DFT results

r²SCAN gives Ba2LaTaO6 (C2/m) a Pugh's ductility index (B/G) of 2.90, a P-wave velocity V_P of 5.21 km/s, a shear wave velocity of 2.53 km/s, a mean sound speed of 2.84 km/s, a θ_Debye of 335 K and an amorphous limit of the lattice thermal conductivity of 0.89 W m-1 K-1.

r²SCAN predicts that Sr6Zn2Al (Immm) has a nearest-neighbour Zn–Zn distance of 2.54 Å, a minimum strontium–zinc bond distance d_min of 3.28 Å and a minimum strontium–aluminum bond distance d_min of 3.53 Å.

r²SCAN predicts that cubic LaAg3Ti4O12 (Im-3) has a real permittivity ε′ at 633 nm of 9.5 and an ε_2 at 633 nm of 5.0.

r²SCAN gives tetragonal BaRuIrSi2 (I-4m2) a mean Bader charge on barium atoms of 1.30 e, a mean Bader charge on ruthenium atoms of -0.87 e, a mean Bader charge on iridium atoms of -1.71 e and a mean Bader charge on silicon atoms of 0.64 e.

r²SCAN predicts that orthorhombic YZn6Ga6 (Immm) has an unscreened Drude plasma energy of 5.73 eV, a minimum unscreened plasma energy over polarizations of 5.40 eV, a lowest plasmon energy of 13.43 eV, a −ε_1/ε_2 at 633 nm of 0.73, a solar-weighted absorptance of an optically thick sample of 21 % and a daylight transmission at 10 nm thickness of 10 %.

r2SCAN+U shifted to the HSE06 gap gives monoclinic SrMo3O6(PO4)2 (P21/m) a static index of refraction (electronic only) of 2.01, an ε_∞ of 4.03, a refractive index at 589 nm of 2.09, an optical birefringence (λ → ∞) of 0.147, a double refraction for 589 nm light of 0.197 and a direct absorption edge (α = 1 μm⁻¹) of 2.60 eV.

r²SCAN predicts that monoclinic ordered CuAlSe0.5S1.5 (C2) has a hydrostatic bulk modulus of 83.8 GPa.

r²SCAN gives tetragonal Sc2MgIn9 (P4/mmm) an E_form of -0.26 eV per atom.

r²SCAN predicts that hexagonal YbNi3Ga2 (P6/mmm) has a D(E_F) of 0.90 per eV per atom.

r²SCAN gives tetragonal CaMg9Pt2 (I41/amd) a number of electrons in occupied 5d states per Pt atom of 9.5 and a band center ε_5d − E_F of occupied Pt states of -3.31 eV.

r2SCAN+U predicts that rhombohedral AgNiF3 (R-3c) has a maximum integrated spin magnetization within an atomic sphere of 1.74 Bohr magnetons, a mean spin-splitting energy over the uppermost 1 eV of the occupied bands of 0.005 eV, a splitting between spin-up and spin-down bands averaged over the bottom 1 eV of empty states of 0.006 eV and an energy of the lowest competing magnetic order relative to the lowest altermagnetic order of 17 meV per magnetic atom.

r²SCAN gives MgPa2S5 (Pbam) a separation of the two highest valence bands in the VBM spin channel of 0.11 eV.